rVV10 run on monoclinic WO₃ in P2₁/c, No. 14, lead substitutional on tungsten (Pb(W)) (site 2 of 2), 1 out of 8 (remark: doubtful: the moment doesn't fit the electron count, so bands are partly filled on this k-mesh) finished: total spin magnetic moment of the cell = 1.581 Bohr magnetons, max. atomic spin moment m_s = 0.135 Bohr magnetons
DFT-LDA run on monoclinic ZrCu₇Al₅ in Cm, No. 8 finished: DOS within ~0.4 eV of E_F = 0.298 states/eV per atom
BEEF-vdW run on A15 V₃Pd, cadmium substitutional on vanadium (Cd(V)), 1 out of 24 (remark: doubtful: it includes the strain energy of another functional's geometry) finished: energy of substitution = 1.05 eV
HSE06+D3 run on La4H8Br3Cl in Pm finished: alloy formation enthalpy from the R3̄m parent compounds LaH₂Br and LaH₂Cl = 0.418 meV atom⁻¹